DFT results

## L12 AgAu3 in Pm-3m
PBEsol results
bulk modulus: 161 GPa

## Fe in Fm-3m
PBEsol results
remark: doubtful
bulk modulus: 320 GPa
experiment: Fe (bcc, Im-3m): bulk modulus 160 GPa

## HfZr7C3N5 in Cm
PET-OMat-S (machine-learned potential) results
bulk modulus: 234 GPa

## Mg4Ti2SiGeO12 in R3
PBE results
bulk modulus: 168 GPa

## Al3In5Ga2As4Sb6 in Pm
PET-MAD-S 1.6 (machine-learned potential) results
bulk modulus: 51 GPa

## Al4AsP3 in P-43m
GFN1-xTB (tight binding) results
bulk modulus: 70 GPa

## SrCa2PbO in P4/mmm
MACE-MPA-0 (machine-learned potential) results
bulk modulus: 50 GPa

## Ga2AsN in P-4m2
optB88-vdW results
bulk modulus: 88 GPa

## TaNb in Pm-3m
r2SCAN results
bulk modulus: 190 GPa

## In3GaSe2S2 in Pm
PET-OMat-S+D3(BJ) (machine-learned potential) results
bulk modulus: 29 GPa

## Al in I4/mmm
PBE results
bulk modulus: 78 GPa
experiment: Al (Fm-3m): bulk modulus 75 GPa (pure, soft)

## Hf2ZrS4Se2 in C2/m
PET-OMAD-S+D3(BJ) (machine-learned potential) results
bulk modulus: 46 GPa

## 1T-HfSe2 in P-3m1
PBE+D3(BJ) results
bulk modulus: 36 GPa

## MgZnCl4 in P2/m
PET-MAD-S 1.6+D3(BJ) (machine-learned potential) results
bulk modulus: 28 GPa

## ZnCdS2 in P-4m2
PBEsol results
bulk modulus: 70 GPa

## NiPtAs4 in P2_1/c
r2SCAN results
bulk modulus: 136 GPa